Calculated properties

Crystal & Symmetry & System & Functional & Remark & Result \\
\hline
amorphous In-Ga-Zn-O (In:Ga:Zn = 5:1:3) & - & Ga atom (bonded to 4 O; 3.62 Å from the defect) at an O vacancy (charge +2; the missing O was bonded to 2 In and 2 Zn; nearest metals In at 2.3 Å, In at 2.5 Å, Zn at 2.5 Å, Zn at 2.7 Å and Zn at 2.8 Å) & r2SCAN meta-GGA & not checked against measurements; a learned potential made the glass; includes a lasting rearrangement of the glass; without the cell's charged background, about 0.2 eV higher per unit of positive charge; with the core hole its sign may differ & initial-state ΔBE(Ga 1s) vs. the Ga mean in the defect-free film -0.23 eV; defect-induced initial-state shift in the Ga 1s binding energy of the same atom -0.14 eV \\
F⁻-induced scission of the Zr–O bond of Zr(OSiH₃)₂(OH)-OSiH₃ (a model cluster for Zr silicate) in water & - & 3 further explicit waters, etchant at 1 mol/L, an alternative to the lowest path found, a path on which the metal first binds the new group & ωB97M-V/C-PCM//B3LYP-D4 & this method missed its lab check; the metal has fewer neighbors than in many solids, so may react far more easily than its film; the metal may hold too few waters; ωB97M-V's barriers on metals are below measured ones; forms with a further bridge, which can be much lower, were left out & Gibbs energy of activation at 25 °C taken as the largest increase from the reactants or any preceding minimum 80.0 kJ/mol \\
initially bare β-Si3N4(10-10), then modified (2 N replaced by 3 O: 3.0 per nm²) & - & recoil ejection of SiO3 from the surface, kick along the outward normal to the group SiO3 as a whole with ligands that it shared with its neighbours, which has 1 Si-N and 3 O-Si bonds to the surface and whose Si lies 1.04 Å below the highest atom, 1.32 nm² cell at 0 K, one trajectory after a recoil of 27.13 eV & r2SCAN molecular dynamics & - & net rise of the SiO₃ over the first 6.58 fs 0.530 Å; net rise of the SiO₃ over the first 13.52 fs 1.03 Å; net rise of the SiO₃ over the first 22.25 fs 1.56 Å; net rise of the SiO₃ over the first 31.61 fs 2.05 Å; net rise of the SiO₃ over the first 42.15 fs 2.55 Å; net rise of the SiO₃ over the first 52.75 fs 3.02 Å \\
tungsten carbide & P6̄m2, #187 & Br diffusing interstitially, at rest Br takes a site of C and pushes that atom out & r2SCAN meta-GGA & not checked against measurements; the small cell strains the interstitial, raising its energy; the small cell strains the saddle, raising its energy; a lower path may have been missed & classical (001) in-plane migration barrier (no ZPE) 6.42 eV; (001) in-plane migration barrier with zero-point correction 6.41 eV \\
cubic yttrium oxide & Ia3̄, #206 & Ca on the Y site (CaY), charge 0, spin 1/2, on the Y site with 6 O at a mean 2.28 Å, about C1 symmetry, nucleus: Y with 6 O at 2.22 to 2.31 Å, 2.3 Å from the atom with the most spin & HSE06 hybrid DFT & a lower, rearranged state exists & net spin within the atom's Voronoi cell -0.011 electrons; integrated s spin density inside the atomic PAW sphere -0.002 electrons; atomic p spin population ρp (PAW sphere) -0.006 electrons; d-orbital spin population in the atom's PAW sphere -0.013 electrons; f-projected spin magnetization within the atom's PAW sphere 0.001 electrons \\
Ru(0001)-(1×1)-H with H in all fcc hollows & - & In atom (bonded to 3 Cl, and to Ru of the surface) of intact adsorbed InCl3, coverage 0.99 per nm² & r2SCAN on r2SCAN+rVV10 geometries & - & ground-state partial charge on In from Bader analysis 1.51 e; Bader charge of In with the core hole (hole charge included) 1.67 e; gain in QTAIM electron population of the adsorbate due to the core hole (exaggerates the charge transfer) 0.74 \\
a-SiO₂/a-InGaZnO₄ stack & - & added S atom (bonded to 3 In at 2.47 to 2.58 Å and 1 Zn at 2.56 Å; 1.5 Å into the amorphous InGaZnO4 from the interface) at an O vacancy with added S (charge 0; 1.5 Å into the amorphous InGaZnO4 from the interface) in a stack & PBEsol ΔSCF on HSE06 geometries & atoms' shifts narrowly missed their lab check; one small model of the interface & S 2p3/2 photoelectron binding energy Eb (from the a-InGaZnO₄ valence-band top, scale anchored to one experimental line) 160.86 eV \\
reaction Al(acac)(CH3)* → Al(acac)* + CH3* on Al/Cu-terminated η2-CuAl(001) (axes b < c < a) & - & acac: acetylacetonate & harmonic transition-state theory on RPBE//rev-vdW-DF2 & the barrier may be too low, as DFT didn't follow the whole path; a much lower path may exist & log10 of the forward rate constant in s⁻¹ at 200 °C -1.4; log10 of the forward rate constant in s⁻¹ at 300 °C 1.2; log10 of the forward rate constant in s⁻¹ at 400 °C 3.1; log10 kb (s⁻¹ per site, unit coverages) at 300 °C 7.2 \\